compound, symmetry, system, method, remark, result
Sc3Hf2NbIr6, "Cmmm, No. 65", -, r2SCAN meta-GGA, -, density of states within about 0.4 eV of the Fermi level 0.621 states/eV per atom
Y2Fe2O5, "P4_2/m, No. 84", -, optB88-vdW, -, density of states within about 0.4 eV of the Fermi level 0.355 states/eV per atom; spin polarisation near the Fermi level -97.09 %; largest spin moment on one atom 1.925 μB
LuCu2O4, "I4_1/a, No. 88", +2% [001] uniaxial strain, DFT (PBEsol), -, "density of states within about 0.4 eV of the Fermi level 0.408 states/eV per atom; spin polarisation near the Fermi level 27.02 %; largest spin moment on one atom 0.219 μB; energy relative to the unstrained cell 3.894 meV/atom; uniaxial stress, positive in tension 6.029 GPa"
Sn3Te4, P21/c, -, MS0, -, density of states within about 0.4 eV of the Fermi level 0.461 states/eV per atom
Sr2ZrBiO6, "P2_1/c, No. 14", -, optPBE-vdW, -, density of states within about 0.4 eV of the Fermi level 0.210 states/eV per atom
ordered PtS1.25Te0.75, "Pm, No. 6", sheared by +1.5% between the [100] and [010] axes, DFT-LDA, -, density of states within about 0.4 eV of the Fermi level 0.296 states/eV per atom
Ni2Ir2GeSi, P4/mmm, -, DFT (PBEsol), -, density of states within about 0.4 eV of the Fermi level 0.666 states/eV per atom
Sr6ZnAl, Pmmm, -, r2SCAN meta-GGA, -, density of states within about 0.4 eV of the Fermi level 0.910 states/eV per atom
Ti6CrAl5, "P2/m, No. 10", -, AM05, -, density of states within about 0.4 eV of the Fermi level 0.899 states/eV per atom
ZrCoGe, "Pnma, No. 62", "biaxial ε_∥ = +0.5%, (001) plane", DFT (PBEsol), -, "density of states within about 0.4 eV of the Fermi level 0.724 states/eV per atom; energy relative to the unstrained cell 0.633 meV/atom; mean in-plane stress, positive in tension 1.284 GPa"
SnSeS, "P4/mbm, No. 127", -, r2SCAN meta-GGA, -, density of states within about 0.4 eV of the Fermi level 0.080 states/eV per atom
MnPd3Ag4, "Immm, No. 71", magnetic moments reversed on every other (001) plane, DFT (PBEsol), -, density of states within about 0.4 eV of the Fermi level 0.337 states/eV per atom; largest spin moment on one atom 3.935 μB; energy relative to the ferromagnetic start -24.32 meV per Mn atom
Ta6ON5, I4/mmm, -, optB86b-vdW, -, density of states within about 0.4 eV of the Fermi level 0.533 states/eV per atom
Ti10TaNb, C2/m, +2.4% biaxial strain in the (001) plane, DFT (PBEsol), -, "density of states within about 0.4 eV of the Fermi level 1.589 states/eV per atom; energy relative to the unstrained cell 2.745 meV/atom; mean in-plane stress, positive in tension 1.069 GPa"
AgAuAl, Fmm2, -, TM, -, density of states within about 0.4 eV of the Fermi level 0.249 states/eV per atom
Sb3AsBi12, R3m, -, r2SCAN meta-GGA, doubtful, density of states within about 0.4 eV of the Fermi level 0.163 states/eV per atom
W2NiPt, "Cmcm, No. 63", -, DFT (PBEsol), -, density of states within about 0.4 eV of the Fermi level 0.813 states/eV per atom; energy relative to the Pmmm order 11.47 meV/atom
NpNi2Sn2, "I4/mmm, No. 139", -, PBEsol+SOC, -, "density of states within about 0.4 eV of the Fermi level 1.694 states/eV per atom; largest spin moment on one atom 3.444 μB; largest orbital moment on one atom, in size 3.756 μB"
BaFePtP2, "F222, No. 22", -3% [110] uniaxial strain, HSE06 hybrid DFT, doubtful: it relaxed to a cell whose proportions differ from the given one's by over 8%, "density of states within about 0.4 eV of the Fermi level 0.362 states/eV per atom; largest spin moment on one atom 3.199 μB; energy relative to the unstrained cell 4.146 meV/atom; uniaxial stress, positive in tension -2.127 GPa"
WCrSi4C6, P3m1, -, DFT (PBEsol), -, density of states within about 0.4 eV of the Fermi level 0.274 states/eV per atom; spin polarisation near the Fermi level 15.40 %; largest spin moment on one atom 1.819 μB
Cu4Rh2NiAl7, C2/m, on the lattice of Ru4Rh2NiAl7, HISS, -, density of states within about 0.4 eV of the Fermi level 0.226 states/eV per atom
HfTi2Zn2Al2, "C2/m, No. 12", "biaxial ε_∥ = +2.25%, (001) plane", r2SCAN meta-GGA, "doubtful: the average over energy may be far from the value at the Fermi level itself, and can even change the other way", density of states within about 0.4 eV of the Fermi level 0.702 states/eV per atom
InNi8CuSn2, "P3m1, No. 156", -, mBEEF, -, density of states within about 0.4 eV of the Fermi level 0.804 states/eV per atom
Mg3NbIr4, "I4/mmm, No. 139", -, DFT-LDA, -, density of states within about 0.4 eV of the Fermi level 0.269 states/eV per atom